DFT results

formula	symmetry	case	functional	remark	result
SnPd	-	(110) surface slab, about 10 Å thick, with Pb for the outermost Sn	rev-vdW-DF2	-	DOS within ~0.2 eV of EF 0.359 states/eV per atom
tetragonal Lu2MgGe2	P4/mbm	-	GGA-PBEsol	-	DOS within ~0.2 eV of EF 0.278 states/eV per atom
Sr2PdGe2	C2/m	-	GGA-PBEsol	-	DOS within ~0.2 eV of EF 0.543 states/eV per atom; GH 24.72 GPa; aggregate Young's modulus Y (VRH) 63.56 GPa; Poisson's ratio (Hill) 0.285; speed of sound (longitudinal, polycrystalline) 3.820 km s⁻¹; vt (polycrystal) 2.093 km s⁻¹
Al3Mn4	-	(001) surface slab, about 10 Å thick ({100} on the underlying cubic axes), with Cd for the outermost Al	LDA	-	DOS within ~0.2 eV of EF 0.824 states/eV per atom; near-EF spin polarization 6.80 %; maximum site-projected spin moment 0.258 μ_B
AgAuTe	C2/m	(001) surface, 22.2 Å film	GGA-PBEsol	-	DOS within ~0.2 eV of EF 0.184 states/eV per atom
monoclinic GeSiC	Cm	-	r²SCAN	-	DOS within ~0.2 eV of EF 0.089 states/eV per atom
hexagonal PdCa3Ba	P6_3/mmc	(10-10) facet, 14.1 Å film	r²SCAN	-	DOS within ~0.2 eV of EF 0.885 states/eV per atom
monoclinic Sc3Te4	C2/m	(110) facet, 3.9 Å film	HSE	-	DOS within ~0.2 eV of EF 0.598 states/eV per atom
tetragonal germanium phosphide	-	(110) facet, 7.5 Å film	GGA-PBEsol	-	DOS within ~0.2 eV of EF 0.409 states/eV per atom
monoclinic AuPd8Fe2	C2/m	(100) facet, 13.2 Å film	GGA-PBEsol	-	DOS within ~0.2 eV of EF 0.795 states/eV per atom; maximum site-projected spin moment 3.408 μ_B
Pb8Te	-	(001) surface slab, about 10 Å thick	rev-vdW-DF2	-	DOS within ~0.2 eV of EF 0.527 states/eV per atom
orthorhombic NiPdSr2As4	Amm2	-	GGA-PBEsol	-	DOS within ~0.2 eV of EF 0.367 states/eV per atom
trigonal PdPt2Se6	P-31m	-	GGA-PBEsol	-	DOS within ~0.2 eV of EF 0.289 states/eV per atom
CaPd2NiGa4	R-3m	-	N12	-	DOS within ~0.2 eV of EF 0.369 states/eV per atom
hexagonal BiSnAu2	P-6m2	-	r²SCAN	-	DOS within ~0.2 eV of EF 0.439 states/eV per atom
WPt4	I4/m	(110) surface, 8.8 Å film	MGGAC	-	DOS within ~0.2 eV of EF 0.784 states/eV per atom
Co2Cu5	Immm	-	GGA-PBEsol	-	DOS within ~0.2 eV of EF 1.013 states/eV per atom; near-EF spin polarization -65.23 %; GH 69.21 GPa; aggregate Young's modulus Y (VRH) 184.4 GPa; maximum site-projected spin moment 1.477 μ_B; Poisson's ratio (Hill) 0.332
tetragonal InPtMg2Sr	I4mm	(100) facet, 13.1 Å film	r²SCAN	-	DOS within ~0.2 eV of EF 0.507 states/eV per atom
orthorhombic RuMn5Nb6	Immm	(001) facet, 12.9 Å film	HSE	-	DOS within ~0.2 eV of EF 0.398 states/eV per atom
Sn3TeSe3	P21/m	(100) surface, 8.8 Å film	HSE	-	DOS within ~0.2 eV of EF 0.257 states/eV per atom
tetragonal SnAg4Se5	I4/m	(001) facet, 10.9 Å film	HISS	-	DOS within ~0.2 eV of EF 0.344 states/eV per atom
tetragonal ScBa2O4	I4/mmm	(001) facet, 19.8 Å film	r²SCAN	-	DOS within ~0.2 eV of EF 1.185 states/eV per atom
tetragonal NiRh4	I4/m	(101) facet, 9.4 Å film	rev-vdW-DF2	-	DOS within ~0.2 eV of EF 1.701 states/eV per atom
YSc2Pd3	P4/mmm	-	vdW-DF3-opt2	-	DOS within ~0.2 eV of EF 0.665 states/eV per atom
tetragonal ordered ScIn0.8Ga0.2	P4/mmm	(110) facet, 9.0 Å film	GGA-PBEsol	-	DOS within ~0.2 eV of EF 0.952 states/eV per atom
orthorhombic AlCoTi	Cmcm	(001) facet, 4.0 Å film	HSE	-	DOS within ~0.2 eV of EF 0.745 states/eV per atom
monoclinic AlIn2Sb3	Cm	(010) facet, 5.8 Å film	HSE12s+SOC	-	DOS within ~0.2 eV of EF 0.292 states/eV per atom
Sn2CuSr	-	(001) surface slab, about 9 Å thick, with Al for the outermost Sn	GGA-PBEsol	-	DOS within ~0.2 eV of EF 0.487 states/eV per atom
YCuIn	P-62m	-	GGA-PBEsol	doubtful	DOS within ~0.2 eV of EF 0.447 states/eV per atom
rhombohedral IrSr6Ba8	R-3	(11-20) facet, 11.4 Å film	r²SCAN	-	DOS within ~0.2 eV of EF 1.207 states/eV per atom
orthorhombic Pd2B	Pnnm	(010) facet, 5.1 Å film	HSE	doubtful	DOS within ~0.2 eV of EF 0.359 states/eV per atom
orthorhombic In5Sr	Cmmm	(100) facet, 9.4 Å film	r2SCAN+SOC	-	DOS within ~0.2 eV of EF 0.529 states/eV per atom